DFT-r2SCAN predicts that Hf3Ta3VZr2 [R3, no. 146] has a calculated E_g of 0.0 eV.
MS-B86bl gives Ag3Au2(010) [Immm, no. 71] (slab thickness = 6.1 Å) a calculated E_g of 0.0 eV.